Computed values

With PBEsol, we obtain for Sr₂VSe₄ in No. 139 a net magnetic moment μ of 0.15 μB per atom. With SOGGA11, we obtain for gamma′-TiCo₃ (+2.4% [111] uniaxial strain) a net magnetic moment μ of 0.69 μB per atom. With BEEF-vdW, we obtain for Co3Ga in Fm-3m a net magnetic moment μ of 1.04 μB per atom. With mTASK, we obtain for MnPd₄Pt in No. 12 ((001) in-plane biaxial strain of +1%) a net magnetic moment μ of 0.00 μB per atom. Calculations on Co₂FeNi₆ in No. 12 with MS-B86bl yield a net magnetic moment μ of 1.16 μB per atom. With rSCAN, we obtain for TiMnPtTl in No. 216 (remark: doubtful) a net magnetic moment μ of 0.69 μB per atom. Calculations on Mg2MnCdSeTe3 in Pm with EV93 (remark: not the ground state) yield a net magnetic moment μ of 0.63 μB per atom. With MVS, we obtain for GaMnRh₂ in No. 123 a net magnetic moment μ of 1.12 μB per atom. Calculations on VAu₃ in No. 221 with HSE06 yield a net magnetic moment μ of 0.82 μB per atom. Calculations on MnFe3PtNi3 in Cm (+2.4% shear strain between [010] and [001]) with HSE06 (remark: not the ground state) yield a net magnetic moment μ of 2.01 μB per atom. Calculations on Ti₂Pd₅Cu in No. 139 with PBEsol yield a net magnetic moment μ of 0.12 μB per atom. With PBE0, we obtain for trirutile CuTa₂O₆ a net magnetic moment μ of 0.11 μB per atom. With HSE06, we obtain for Cs₂LiCrBr₆ in No. 164 (UUD spin structure) a net magnetic moment μ of 0.10 μB per atom. Calculations on V4Ru3Co in P4/mmm with r2SCAN yield a net magnetic moment μ of 0.53 μB per atom. With r2SCAN, we obtain for α-NiMoO₄ ((100) in-plane biaxial strain of +2.4%) a net magnetic moment μ of 0.33 μB per atom. With r2SCAN, we obtain for Fe₆InGe in No. 123 ([110]–[001] shear strain: +1.5%) a net magnetic moment μ of 1.86 μB per atom. With r2SCAN, we obtain for CsMn₂F₅ in No. 74 a net magnetic moment μ of 0.00 μB per atom. With BEEF-vdW, we obtain for IrRuO₃ in No. 221 (remark: doubtful) a net magnetic moment μ of 0.34 μB per atom. With LDA, we obtain for TiCo₅ in No. 8 a net magnetic moment μ of 0.76 μB per atom. Calculations on BaRuO₄ in No. 88 (fixed CaRuO₄ cell) with PBEsol yield a net magnetic moment μ of 0.33 μB per atom. Calculations on IrNi₂AgO₆ in No. 146 with LDA+U yield a net magnetic moment μ of 0.30 μB per atom. With LC-ωPBE, we obtain for Cu₂MnHfS₄ in No. 121 ((010) in-plane biaxial strain of +2%) a net magnetic moment μ of 0.00 μB per atom. Calculations on MnHgTe2 in R-3m (spins tetrahedral) with HSE06 yield a net magnetic moment μ of 0.00 μB per atom. Calculations on CrGeO₃ in No. 51 (antiferromagnetic order between adjacent (100) planes) with r2SCAN+rVV10 yield a net magnetic moment μ of 0.00 μB per atom.